Relaxed structures from a DFT study of H2O2 adsorbed on Rh(111) precovered with 9.9 CO per nm²

They can include metastable forms and reference structures, such as a clean host or a free molecule. Learned potentials proposed many of the starting structures, and made any amorphous part.

A slab (C10H2O12Rh64), relaxed in rev-vdW-DF2 with the first 32 atoms held:
88
Lattice="10.7803 0 0 -5.3901 9.336 0 0 0 22.5" pbc="T T F"
Rh 0 1.556 6
Rh 2.695 1.556 6
Rh 5.39 1.556 6
Rh 8.085 1.556 6
Rh -1.347 3.89 6
Rh 1.347 3.89 6
Rh 4.043 3.89 6
Rh 6.738 3.89 6
Rh -2.695 6.224 6
Rh 0 6.224 6
Rh 2.695 6.224 6
Rh 5.39 6.224 6
Rh -4.043 8.558 6
Rh -1.348 8.558 6
Rh 1.348 8.558 6
Rh 4.043 8.558 6
Rh 1.347 0.778 8.2
Rh 4.043 0.778 8.2
Rh 6.738 0.778 8.2
Rh 9.433 0.778 8.2
Rh 0 3.112 8.2
Rh 2.695 3.112 8.2
Rh 5.39 3.112 8.2
Rh 8.085 3.112 8.2
Rh -1.347 5.446 8.2
Rh 1.347 5.446 8.2
Rh 4.043 5.446 8.2
Rh 6.738 5.446 8.2
Rh -2.695 7.78 8.2
Rh 0 7.78 8.2
Rh 2.695 7.78 8.2
Rh 5.39 7.78 8.2
Rh 2.704 0 10.37
Rh 5.382 0.001 10.382
Rh 1.346 2.347 10.367
Rh 4.033 2.341 10.359
Rh 6.729 2.343 10.373
Rh 9.422 2.342 10.358
Rh 0.005 4.668 10.379
Rh 2.686 4.669 10.378
Rh 5.393 4.661 10.37
Rh 8.075 4.668 10.373
Rh -4.048 7.009 10.353
Rh -1.347 7.009 10.379
Rh 1.332 7.007 10.357
Rh 4.034 7.008 10.374
Rh 2.702 9.328 10.385
Rh 5.376 9.333 10.376
Rh 0.003 1.545 12.582
Rh 8.074 1.545 12.628
Rh 2.678 1.555 12.583
Rh 5.389 1.556 12.639
Rh -1.349 3.902 12.631
Rh -2.688 6.221 12.625
Rh -0.007 6.223 12.639
Rh 2.691 6.232 12.622
Rh 5.379 6.223 12.612
Rh -4.059 8.572 12.589
Rh 1.351 8.566 12.638
Rh 4.072 8.57 12.596
Rh 1.344 3.86 12.668
Rh 4.04 3.912 12.663
Rh 6.733 3.891 12.658
Rh -1.384 8.579 12.666
C 4.043 2.346 14.035
C 9.401 2.334 13.991
C 6.716 6.968 14.015
C 6.769 0.749 14.093
C -1.342 5.455 14.089
C 4.011 5.487 14.063
C 1.352 7.02 14.059
C 1.335 3.79 14.518
C 6.714 3.887 14.514
C -1.458 8.614 14.518
O 3.995 8.532 14.825
O -1.313 2.307 15.184
O 3.958 2.285 15.212
O 4.022 5.597 15.248
O -4.043 7.008 15.194
O 1.362 7.012 15.241
H 4.005 7.621 15.218
O 6.755 0.766 15.27
O -1.353 5.454 15.266
O 5.097 9.148 15.565
O 1.332 3.762 15.665
O 6.702 3.882 15.66
O -1.484 8.622 15.664
H 10.069 0.691 15.759

A slab (C10H2O12Rh64), relaxed in rev-vdW-DF2 with the first 32 atoms held:
88
Lattice="10.7803 0 0 -5.3901 9.336 0 0 0 22.5" pbc="T T F"
Rh 0 1.556 6
Rh 2.695 1.556 6
Rh 5.39 1.556 6
Rh 8.085 1.556 6
Rh -1.347 3.89 6
Rh 1.347 3.89 6
Rh 4.043 3.89 6
Rh 6.738 3.89 6
Rh -2.695 6.224 6
Rh 0 6.224 6
Rh 2.695 6.224 6
Rh 5.39 6.224 6
Rh -4.043 8.558 6
Rh -1.348 8.558 6
Rh 1.348 8.558 6
Rh 4.043 8.558 6
Rh 1.347 0.778 8.2
Rh 4.043 0.778 8.2
Rh 6.738 0.778 8.2
Rh 9.433 0.778 8.2
Rh 0 3.112 8.2
Rh 2.695 3.112 8.2
Rh 5.39 3.112 8.2
Rh 8.085 3.112 8.2
Rh -1.347 5.446 8.2
Rh 1.347 5.446 8.2
Rh 4.043 5.446 8.2
Rh 6.738 5.446 8.2
Rh -2.695 7.78 8.2
Rh 0 7.78 8.2
Rh 2.695 7.78 8.2
Rh 5.39 7.78 8.2
Rh 2.702 -0.001 10.365
Rh 5.385 0.006 10.362
Rh -1.352 2.339 10.363
Rh 1.349 2.338 10.373
Rh 4.033 2.336 10.368
Rh 6.728 2.341 10.373
Rh 0.008 4.666 10.381
Rh 2.684 4.665 10.375
Rh 5.393 4.661 10.371
Rh 8.078 4.669 10.373
Rh -4.043 7.008 10.364
Rh -1.352 7.003 10.363
Rh 1.332 7.005 10.359
Rh 4.035 7.008 10.375
Rh 2.706 9.326 10.383
Rh 5.384 9.33 10.379
Rh -0.013 1.547 12.575
Rh 8.075 1.535 12.626
Rh -1.348 3.884 12.607
Rh 2.688 6.231 12.612
Rh 5.38 6.221 12.609
Rh -1.361 8.567 12.553
Rh 1.339 8.566 12.641
Rh 4.071 8.567 12.599
Rh 2.696 1.558 12.674
Rh 5.403 1.554 12.66
Rh 1.336 3.86 12.661
Rh 4.041 3.912 12.652
Rh 6.747 3.887 12.653
Rh -2.681 6.206 12.666
Rh -0.016 6.231 12.665
Rh -4.056 8.554 12.67
C 9.416 2.317 13.98
C -2.666 9.32 14.025
C 6.667 0.716 14.11
C 4.156 2.445 14.09
C 3.994 5.481 14.059
C -1.344 5.743 14.149
C 6.671 6.874 14.069
C 1.336 7.036 14.066
C 1.332 3.777 14.513
C 6.798 3.877 14.509
O 3.958 8.534 14.829
O -1.31 2.317 15.174
O 3.996 5.584 15.242
O 6.658 6.864 15.245
O 1.382 7.027 15.246
H 3.932 7.624 15.22
O -2.545 9.247 15.196
O 6.706 0.737 15.284
O 4.128 2.446 15.266
O -1.339 5.634 15.317
O 5.064 9.11 15.593
O 1.336 3.741 15.66
O 6.829 3.866 15.655
H 10.059 0.659 15.797

A slab (C10H2O12Rh64), relaxed in rev-vdW-DF2 with the first 32 atoms held:
88
Lattice="10.7803 0 0 -5.3901 9.336 0 0 0 22.5" pbc="T T F"
Rh 0 1.556 6
Rh 2.695 1.556 6
Rh 5.39 1.556 6
Rh 8.085 1.556 6
Rh -1.347 3.89 6
Rh 1.347 3.89 6
Rh 4.043 3.89 6
Rh 6.738 3.89 6
Rh -2.695 6.224 6
Rh 0 6.224 6
Rh 2.695 6.224 6
Rh 5.39 6.224 6
Rh -4.043 8.558 6
Rh -1.348 8.558 6
Rh 1.348 8.558 6
Rh 4.043 8.558 6
Rh 1.347 0.778 8.2
Rh 4.043 0.778 8.2
Rh 6.738 0.778 8.2
Rh 9.433 0.778 8.2
Rh 0 3.112 8.2
Rh 2.695 3.112 8.2
Rh 5.39 3.112 8.2
Rh 8.085 3.112 8.2
Rh -1.347 5.446 8.2
Rh 1.347 5.446 8.2
Rh 4.043 5.446 8.2
Rh 6.738 5.446 8.2
Rh -2.695 7.78 8.2
Rh 0 7.78 8.2
Rh 2.695 7.78 8.2
Rh 5.39 7.78 8.2
Rh -0.003 0.009 10.351
Rh 2.688 0.005 10.364
Rh 5.382 0.014 10.376
Rh 8.068 0.012 10.365
Rh -1.343 2.333 10.363
Rh 1.342 2.335 10.356
Rh 4.042 2.333 10.377
Rh 6.73 2.334 10.38
Rh -2.695 4.673 10.376
Rh -0.014 4.673 10.373
Rh 2.684 4.679 10.387
Rh 5.382 4.667 10.369
Rh -4.036 7.002 10.373
Rh -1.359 7.005 10.379
Rh 1.354 6.999 10.38
Rh 4.029 7.002 10.377
Rh -0.002 1.557 12.491
Rh 4.044 3.913 12.6
Rh 6.733 3.903 12.579
Rh 0.007 6.233 12.622
Rh 2.694 6.226 12.592
Rh 5.382 6.249 12.641
Rh -4.064 8.567 12.642
Rh -1.348 8.561 12.624
Rh 1.34 8.557 12.621
Rh 4.054 8.572 12.634
Rh 2.675 1.562 12.676
Rh 5.384 1.582 12.664
Rh 8.104 1.571 12.691
Rh -1.346 3.877 12.694
Rh 1.359 3.883 12.695
Rh -2.699 6.215 12.665
C 8.119 0 14.045
C 5.352 4.695 14.02
C 0.035 4.715 14.077
C -0.022 7.816 14.083
C 5.35 7.81 14.095
C -2.732 9.281 14.075
C 2.181 2.796 14.196
C 8.447 2.907 14.193
C 5.354 1.61 14.519
C -2.714 6.165 14.519
O 2.497 6.466 14.81
O 5.435 4.605 15.193
H 2.862 7.289 15.22
O 2.713 9.232 15.232
O 0.048 4.771 15.263
O -0.032 7.819 15.259
O 5.335 7.794 15.274
O -2.714 9.244 15.252
O 2.203 2.77 15.367
O 8.342 2.965 15.357
O 5.34 1.613 15.665
O -2.717 6.136 15.665
O 2.834 5.466 15.812
H 1.928 5.124 16.005

A slab (C10H2O12Rh64), relaxed in rev-vdW-DF2 with the first 32 atoms held:
88
Lattice="10.7803 0 0 -5.3901 9.336 0 0 0 22.5" pbc="T T F"
Rh 0 1.556 6
Rh 2.695 1.556 6
Rh 5.39 1.556 6
Rh 8.085 1.556 6
Rh -1.347 3.89 6
Rh 1.347 3.89 6
Rh 4.043 3.89 6
Rh 6.738 3.89 6
Rh -2.695 6.224 6
Rh 0 6.224 6
Rh 2.695 6.224 6
Rh 5.39 6.224 6
Rh -4.043 8.558 6
Rh -1.348 8.558 6
Rh 1.348 8.558 6
Rh 4.043 8.558 6
Rh 1.347 0.778 8.2
Rh 4.043 0.778 8.2
Rh 6.738 0.778 8.2
Rh 9.433 0.778 8.2
Rh 0 3.112 8.2
Rh 2.695 3.112 8.2
Rh 5.39 3.112 8.2
Rh 8.085 3.112 8.2
Rh -1.347 5.446 8.2
Rh 1.347 5.446 8.2
Rh 4.043 5.446 8.2
Rh 6.738 5.446 8.2
Rh -2.695 7.78 8.2
Rh 0 7.78 8.2
Rh 2.695 7.78 8.2
Rh 5.39 7.78 8.2
Rh 2.687 0.006 10.375
Rh 5.383 0.001 10.368
Rh 8.086 0.012 10.39
Rh 10.771 0.002 10.369
Rh 1.351 2.335 10.375
Rh 4.029 2.337 10.373
Rh 6.75 2.328 10.383
Rh 9.423 2.335 10.38
Rh -0.003 4.681 10.377
Rh 2.682 4.673 10.368
Rh 5.383 4.674 10.357
Rh 8.076 4.679 10.359
Rh -1.342 7.002 10.378
Rh 1.341 6.999 10.377
Rh 4.044 6.999 10.359
Rh 6.731 7.004 10.36
Rh 5.381 6.225 12.491
Rh 8.083 1.55 12.614
Rh -0.015 1.559 12.615
Rh 2.69 1.553 12.646
Rh 5.395 1.582 12.628
Rh -1.356 3.893 12.61
Rh 6.721 3.904 12.641
Rh -1.354 8.565 12.613
Rh 1.336 8.579 12.587
Rh 1.329 3.885 12.652
Rh 4.052 3.902 12.658
Rh -2.717 6.241 12.662
Rh 0.001 6.245 12.665
Rh 2.707 6.228 12.669
Rh -4.045 8.547 12.676
Rh 4.03 8.546 12.7
C 5.406 0.025 13.993
C 10.764 0.027 14.088
C -0.03 3.151 14.056
C 5.4 3.171 14.106
C 2.709 4.602 14.088
C 8.034 4.695 14.061
C -2.935 7.652 14.147
C 3.212 7.456 14.205
C 2.696 1.52 14.502
C 0.038 6.279 14.518
O 8.049 1.83 14.836
H 8.835 2.326 15.179
O -0.129 3.1 15.24
O 8.072 4.665 15.242
O 0.028 9.325 15.186
O 0.02 0.078 15.264
O 5.399 3.139 15.282
O 2.687 4.579 15.265
O -2.837 7.699 15.315
O 3.187 7.408 15.371
O 2.706 1.502 15.648
O 0.064 6.29 15.664
O 8.037 0.728 15.791
H 7.062 0.625 15.915
